Simulation summary

Compound; Method; Interfacial energy γ [J/m²]
O-terminated diamond(100)/V3Sn interface; r2SCAN; -3.39
Si(100)/CaSi interface, with Te segregated at the interface; r2SCAN; 0.47
AlGaN2(000-1)/Rh2Sb interface; r2SCAN; 2.19
AlN(000-1)/TiZn2 interface; r2SCAN; 2.02
Zr3In on diamond(001); r2SCAN; 2.80
4H-SiC(000-1)/CaMg2 interface; r2SCAN; 1.19
RhO2 on β-Ga2O3(010); r2SCAN; 1.30
Si(100)/La5Si3 interface, with Ir segregated at the interface; r2SCAN; -0.21
Ni2Si on Si(001), with segregated O; r2SCAN; 0.32
Zr2Pd on AlGaN2(000-1); r2SCAN; -0.51
AlN(0001)/Rh3Se8 interface; r2SCAN; 2.07
H-terminated diamond(111)/ErPt2 interface; r2SCAN; 0.26
3C-SiC(110)/LaZn5 interface; r2SCAN; 2.00
β-Ga2O3(-201)/HfB2 interface; r2SCAN; -0.98
LaSi on Ga2AsP(001); r2SCAN; -0.45
β-Ga2O3(100)/ZrRh3 interface; r2SCAN; -0.27
HfN on GaN(10-10); r2SCAN; 0.18
AlN(000-1)/Bi interface; r2SCAN; 1.99
Mo2N on Ge(001); r2SCAN; 1.03
Ca5Au2 on diamond(111); r2SCAN; 3.39
Ga2AsSb(001)/Bi interface; r2SCAN; 0.54
Cd2SeTe(001)/PtSi interface; r2SCAN; 0.78
3C-SiC(100)/Mo3Si interface; r2SCAN; 2.53
6H-SiC(000-1)/CoGa3 interface; r2SCAN; 1.65
AlGaAs2(001)/La2Ni3 interface; r2SCAN; -1.60
ZnTe(001)/CrB interface; r2SCAN; 2.23
Si(100)/Sc3Si5 interface, with C segregated at the interface; r2SCAN; 0.95
Si(100)/WSi2 interface, with N segregated at the interface; r2SCAN; 1.55
ZrVSi on GaAs(001); r2SCAN; -0.49
AlN(0001)/V2AlC interface; r2SCAN; 2.85
AlGaN2(0001)/Ru interface; r2SCAN; 2.51
GaN(000-1)/TaPt3 interface; r2SCAN; 1.91